First-principles data

DFT-PBE gives Hg2SSe [P63mc] (remark: without LO-TO splitting) a top zone-centre optical mode of 241 cm-1.
SevenNet-0 (machine-learned potential) predicts that HfPtBi [I4mm] (remark: without LO-TO splitting) has a top zone-centre optical mode of 137 cm-1.
PET-OMat-S (machine-learned potential) gives hexagonal aluminum vanadium carbide (AlVC2) [P63mc] (remark: without LO-TO splitting) a top zone-centre optical mode of 859 cm-1.
DFT-PBEsol predicts that trigonal gallium vanadium germanide (GaVGe2) [P3m1] (remark: without LO-TO splitting) has a top zone-centre optical mode of 300 cm-1.
DFT-PBEsol predicts that orthorhombic ordered Ta0.25Nb0.75Ru [Cmmm] (remark: without LO-TO splitting) has a top zone-centre optical mode of 256 cm-1.
PET-OMAD-S (machine-learned potential) predicts that monoclinic hafnium tin sulfide (HfSnS4) [P21] (remark: without LO-TO splitting) has a top zone-centre optical mode of 376 cm-1.
MACE-MPA-0 (machine-learned potential) predicts that monoclinic Co1 Ge1 Ni1 Si1 [P21/m] (remark: without LO-TO splitting) has a top zone-centre optical mode of 356 cm-1.
DFT-PBEsol gives orthorhombic ordered TiGa0.5Al0.5 [Pmmm] (remark: without LO-TO splitting) a top zone-centre optical mode of 323 cm-1.